At the PBEsol level, Pd_5 on clean W-terminated WC(0001) (lowest-lying isomer found, unreacted with the support) (remark: the same calculation in r2SCAN+rVV10 missed its lab check; a larger cell may hold a lower, longer shape) shows a binding energy per atom relative to isolated adatoms (positive = bound) of 0.16 eV, a dissociation energy for loss of one atom as an isolated adatom of 0.32 eV, an excess energy per atom relative to the bulk metal of -0.62 eV, a per-atom atomization energy of the supported cluster, to free atoms and the bare surface of 5.06 eV and an E_frag (3 + 2 atoms, fragments adsorbed) of 0.40 eV.
At the r2SCAN+rVV10 level, a top Ga atom (originally bonded to 3 F and 2 O) carrying 1 SCH3 (the surface has 1 F fewer) on fluorinated β-Ga2O3(010), θ(F) = 11.6 nm⁻² (periodic surface cell, 1.37 nm² in area) (remark: the surface is metastable, as it has a lower form) shows a Bader charge on Ga of 1.91 e, a total Bader charge of the ligands of -0.24 e, an outward shift of the Ga atom of 0.06 angstrom, a minimum Ga-surface bond length of 1.85 angstrom and a number of surface bonds retained by the Ga atom of 4.
At the r2SCAN+rVV10 level, Cl substitutional at the S site of freestanding single-layer 2H-MoS2 (remark: such values missed their lab check) shows a (0/+) level relative to the valence band maximum of 1.15 eV, a (0/+) level's depth below the conduction band minimum of 0.61 eV, a vacuum-referenced (+1/0) charge transition level of -5.01 eV, a (-/0) level relative to the valence band maximum of 2.01 eV, a (-/0) level's depth below the conduction band minimum of -0.24 eV and a vacuum-referenced (0/-1) charge transition level of -4.15 eV.
At the a mean-field microkinetic model on r2SCAN+rVV10//rev-vdW-DF2 (worse than guessing on published processes) level, the Rh(C2H4)2Cp/O2/H2 thermal ALD process for Rh on Rh(111) (doses: 10 Pa for 2 s then 100 Pa for 10 s then 100 Pa for 10 s, with 5 s purges) (remark: this model missed its lab check; the model has no sink for the precursor's carbon, so any that stays limits growth; no sign that the precursor is stable; the slab's lower magnetic state isn't used) shows a top of the ALD temperature window over a 50 to 400 °C sweep of 400 °C.
At the ωB97M-V/SMD//B3LYP-D4 level, the aqueous cleavage of the Si-O bond of Si(OH)3-OC2H5 (a cluster model of deposited SiO2) by F⁻ (3 further explicit waters, etchant at 1 mol/L, associative path) (remark: this method missed its lab check) shows an overall free-energy barrier ΔG‡ (25 °C, largest climb from the reactants or any earlier minimum) of 74.6 kJ mol⁻¹, a log₁₀(k_TST/s⁻¹) per bond (25 °C, [etchant] = 1 M) of -0.3 and a log k_2 (Eyring, per bond, k_2 in M⁻¹ s⁻¹, 25 °C, infinite dilution) of -0.3.
According to rev-vdW-DF2//r2SCAN+rVV10, the reaction Hf* + CF3COOH(g) → Hf(CF3COO)* + H* (on O) at a top Hf atom (originally bonded to 6 O) on clean (-111)-oriented slab of monoclinic HfO2 (periodic surface cell, 1.31 nm² in area) (remark: not checked against measurements) has a ligand uptake energy (negative = exothermic) of -2.66 eV.
At the CCSD(T)//PBE0-D3(BJ) level, the gas-phase reaction Hf(MeCp)2Me(OMe) + HF → Hf(MeCp)2MeF + MeOH (remark: not checked against measurements; the reactants first form a complex; the barrier from the reactants' complex may be much higher) shows a H_TS − ΣH(separated reactants) at 298 K, one step of -17.7 kJ mol⁻¹.
At the r2SCAN level, interstitial H near the interface of SiO2 on the polar faces of 4H-SiC (1.6 Å into the amorphous SiO2 from interface 1, the Si face, (0001), of 4H-SiC against SiO2, bonded to 1 O at charge +1, bonded to 1 Si at charge -1) (remark: one site in one model; a metastable level in HSE06; the H stays a proton, with its electrons on the stack's own atoms; its depth differs with its charge; the same calculation in HSE06 missed its lab check) shows a (0/-1) charge transition level above the VBM of 4H-SiC of 1.29 eV.
According to rev-vdW-DF2//r2SCAN+rVV10, the removal of one surface atom as GeH2(g) on Si0.5Ge0.5(100)-(2×1), one H per dimer atom, with 3.3 HF nm⁻² adsorbed (periodic surface cell, 1.23 nm² in area) (remark: not checked against measurements; a rebuilt layer, which a real surface needn't reach; an upper bound; one random arrangement of the alloy) has a removal energy of the most easily removed site found, with surface species providing any ligands of 2.67 eV.
According to r2SCAN+rVV10 + harmonic transition-state theory on rescaled r2SCAN geometries and vibrations, migration of the nitrogen interstitial in zirconium (space group P63/mmc, #194) (fast-diffusion direction, little anisotropy, 1 bar N2 atmosphere, dilute-limit model excluding compound formation) (remark: the same calculation in r2SCAN missed its lab check on diffusivities; beyond the dilute limit, so only a formal value) has a log₁₀[Φ/(atoms m⁻¹ s⁻¹)] at 100 °C of 42.4, a log₁₀[Φ/(atoms m⁻¹ s⁻¹)] at 400 °C of 31.7 and a log₁₀[Φ/(atoms m⁻¹ s⁻¹)] at 800 °C of 26.7.
At the HSE06 level, the complex formed by the oxygen interstitial and substitutional aluminum on the silicon site (O_{i}–Al_{Si}) in beta-silicon nitride (ground-state configuration in each charge state) (remark: not checked against measurements) shows a defect relaxation volume in charge state +1 at E_F = E_VBM of 7.5 Å³ and a defect relaxation volume in charge state +1 at E_F = E_CBM of 9.7 Å³.
According to ωB97X-D3(BJ), the gas-phase oxidative addition Rh(C2H4)2(acac) + HCl → RhH(C2H4)2(acac)Cl (acac: acetylacetonate) has a ΔS_rxn at 298 K and 1 bar of -135.9 J/(mol K) and a change in zero-point energy on reaction of 8.1 kJ mol⁻¹.
At the LAK + Boltzmann transport with a constant mean free path level, K2Cu5Te5 (space group Cmcm, #63) (r²SCAN geometry, a < b < c setting) (remark: the same calculation in r2SCAN missed its lab check; without dispersion, so weakly bound layers or chains may lie too far apart; may not be converged; so anisotropic that a polycrystal's value can lie far from the mean; numerically unsure, as it hardly conducts in one direction) shows an apparent carrier density 1/(e·abs(⟨R_H⟩)) at 295 K of 0.0526 ×10²² cm⁻³.
At the transition-state theory on r2SCAN+rVV10 level, acetylacetone (enol) adsorbed on bare copper(111) (0.88 nm² of surface per supercell) shows an Arrhenius activation energy E_a,des for desorption of the intact molecule, T = 250 °C of 0.72 eV, a log₁₀ of the Arrhenius prefactor for desorption of the intact molecule, in s⁻¹, at 250 °C of 16.5, a log10[k_des,mol (s⁻¹)] at 150 °C of 7.9, a log10[k_des,mol (s⁻¹)] at 250 °C of 9.5, a log10[k_des,mol (s⁻¹)] at 350 °C of 10.6 and a log10[k_des,mol (s⁻¹)] at 450 °C of 11.4.
According to r2SCAN+rVV10 on r2SCAN geometries, the recoil ejection of Al from the surface of bare α-Al2O3(0001) (outermost Al atom with 3 Al-O bonds to the surface, recoil along the outward surface normal, 1.37 nm² cell, 0 K) (remark: not checked against measurements) has an energy to remove a neutral Al atom to infinity without relaxation of 14.54 eV.
At the r2SCAN + Boltzmann transport with a constant mean free path level, LiPt (space group P-6m2, #187) (relaxed using the r2SCAN functional) (remark: not checked against measurements) shows a three-axis-averaged transverse orbital Δρ/ρ(0) at Bℓ = 100 T nm (ℓ the mean free path) of 0.41 %, a three-axis-averaged transverse orbital Δρ/ρ(0) at Bℓ = 1000 T nm (ℓ the mean free path) of 15 %, a longitudinal orbital magnetoresistance Δρ/ρ at Bℓ = 100 T nm, averaged over three axes of 0.010 % and a longitudinal orbital magnetoresistance Δρ/ρ at Bℓ = 1000 T nm, averaged over three axes of 0.34 %.